One impact of a neutral 25 eV F atom on W(110) without adsorbates (incident along the normal, on a line that passes 0.87 Å from W at the top and 0.84 Å from W 2.1 Å below the top, slab at 0 K) was studied in r²SCAN molecular dynamics (remark: one trajectory, not a mean), where its final KE of the retained atoms (t = 145 fs) equals 3.05 eV, its potential-energy increase ΔE$_p$ in the final frame, at 145 fs equals 3.96 eV and its energy transferred to the surrounding solid, modelled by damping, over the full 145 fs trajectory equals 0.26 eV.
gaseous SiH2Et2 (name: diethylsilane) was studied in PBE0-D3(BJ)//ωB97X-D3(BJ) (remark: not checked against measurements), where its ionization energy without geometry relaxation equals 9.93 eV and its adiabatic ionization energy equals 9.12 eV.
An ordered monolayer of the phosphonic acid C11H25O4P (R-PO(OH)2 → RPO3H* + ½ H2, R = 11-hydroxyundecyl) on clean Co(0001) single-crystal surface (3.81 molecules/nm², 1 per cell) was studied in optB88-vdW on rev-vdW-DF2 geometries (remark: this kind of calculation missed its lab check; such changes were mostly too negative; noisy by about 0.05 eV), where its overlayer-induced change in work function ΔW equals -1.66 eV.
Substitutional W on the In site (WIn) in zinc-blende InP was studied in hybrid DFT (HSE06) (remark: spin-orbit coupling matters here, and is left out; less sure for a partly filled d or f shell), where its (+/0) thermodynamic transition level above the valence band edge equals 1.15 eV and its (+/0) thermodynamic transition level below the conduction band edge equals 0.26 eV.
Within rev-vdW-DF2//r²SCAN+rVV10, the reaction MoF6 → MoF5* + F* (dissociative adsorption) on uncovered monoclinic HfO$_2$(-111) (1.31 nm² slab cell) (remark: r2SCAN+rVV10 missed its lab check on barriers; a further reaction gives a lower product; a higher saddle may lie on the way; a lower path may exist; the saddle covers only a later part of the step) is found to have a reverse activation energy of 0.00 eV.
Within rev-vdW-DF2//r²SCAN+rVV10, CO$_2$-adsorbed hydroxylated m-ZrO$_2$ (-111) surface, 4.5 bridging OH groups/nm² (molecular adsorption, coverage 0.75 nm⁻²) (remark: not checked against measurements; a bond of the surface opens) is found to have a ΔE$_{ads}$ (negative means binding) of -0.86 eV.
the gas-phase reaction ZrCl4(SMe2) → ZrCl4 + Me2S was studied in PBE0-D3(BJ), where its length of the Zr-S bond to the dissociating ligand before dissociation equals 2.805 angstrom, its total WMBO to the leaving ligand equals 0.35, its relaxed force constant of the breaking bond equals 57 N/m, its Σq_Bader over the atoms of the leaving ligand, reactant state equals 0.10 e and its unrelaxed electronic dissociation energy equals 108 kJ mol⁻¹.
Within PBE0-D3(BJ)//ωB97X-D3(BJ), gaseous CoCl2Br (name: bromodichlorocobalt) (remark: not checked against measurements; not a one-electron transition, so may not be a spectrum's first strong band) is found to have a vertical electron affinity EA_v of 3.98 eV and a vertical detachment energy of the anion of 4.66 eV.
Within transition-state theory on r²SCAN+rVV10, one CO2 molecule in amorphous SiOCN with 11 at.% H (Si$_{40}$O$_{40}$N$_{18}$C$_{10}$H$_{14}$ model) (at one cell's bottleneck, in a ring of 8 Si, 1 C, 1 N and 6 O atoms, centred 1.93 Å from the nearest atom of the undisturbed glass, closest contact O to O 2.40 Å) (remark: not checked against measurements; the glass is a bond-switching model; may hold only below about 10^3 Pa; for the intact gas, which may also react with the glass; uncertain by an order of magnitude or more; a real film may be far more permeable) is found to have a log₁₀ gas permeability in mol·m/(m²·s·Pa), that cell, dilute limit, 25 °C of -45.6.
Within hybrid DFT (HSE06), the complex formed by a Zn vacancy and substitutional N on the O site (VZn–NO) in B4 ZnO (charge 0, spin 1/2, about C1 symmetry, nucleus: N with 1 O at 1.37 Å and 2 Zn at 1.99 Å, part of the defect and with the most spin) (remark: this charge is never the stable one) is found to have a ¹⁴N isotropic hyperfine coupling constant of 41.6 MHz, a ¹⁴N dipolar HFCC A$_{dip}$ (A∥ = A$_{iso}$ + 2A_dip) of 36.2 MHz, a quadrupolar coupling constant C$_Q$ for nitrogen-14 of -5.68 MHz, an asymmetry parameter η of 0.73, a ∫(ρ↑ − ρ↓) dV over the atom's Voronoi cell of 0.709 electrons and a PAW-sphere s spin population of the atom of 0.023 electrons.
Within ωB97M-V//ωB97X-D3(BJ), the appearance of I⁺ from gaseous CHClI under electron impact (co-products: CHCl + 2 e⁻) (remark: not checked against measurements; a ground state's spin is unsure) is found to have a 0 K thermochemical limit for the reaction of 12.57 eV.
An interstitial Cr atom (Cr$_\text{i}$) in 4H-SiC [P6$_3$mc] was studied in DFT (r2SCAN) (remark: a lower state may be missing), where its unpaired electron number in the q = +3 state equals 3, its unpaired electron number in the q = +2 state equals 2, its unpaired electron number in the q = +1 state equals 1, its unpaired electron number in the q = 0 state equals 0.0, its local magnetic moment on the Cr atom in charge state +3, within its PAW sphere equals 2.17 μ_B and its local magnetic moment on the Cr atom in charge state +2, within its PAW sphere equals 1.48 μ_B.